Computed values

Task: estimate the PBEsol result for RuPtP [F-43m].
Answer: ΔHf -0.52 eV/atom

Q: What does HSE06 give for beta-barium fluorozirconate (+3% biaxial strain in the (001) plane, other dimensions held)?
A: The computed E_gap is 8.60 eV.

Task: estimate the HSE06 result for SnC [Imm2].
Answer: computed E_gap 0.00 eV

Task: estimate the PBEsol result for MgLi2SnTe4 [I-4, #82].
Answer: bulk modulus B0 25 GPa